Simulation summary

monoclinic hafnia (space group P2$_1$/c), $\mathrm{F_{O}}$–$\mathrm{Mg_{Hf}}$ complex, most stable geometry for each charge state by HSE06 hybrid DFT (remark: not checked against measurements) -> change in defect formation energy at -1.5% volumetric strain under hydrostatic deformation, charge state -1, Fermi level at the VBM 18 meV, change in defect formation energy at +1.5% volumetric strain under hydrostatic deformation, charge state -1, Fermi level at the VBM -4 meV, change in defect formation energy at -2% biaxial strain in the (001) plane for charge state -1, with the Fermi level at the VBM 14 meV, change in defect formation energy at +2% biaxial strain in the (001) plane for charge state -1, with the Fermi level at the VBM -32 meV, formation energy relative to the unstrained crystal at -1% strain under [100] uniaxial stress, charge -1, Fermi energy at the valence band edge 46 meV, formation energy relative to the unstrained crystal at +1% strain under [100] uniaxial stress, charge -1, Fermi energy at the valence band edge -47 meV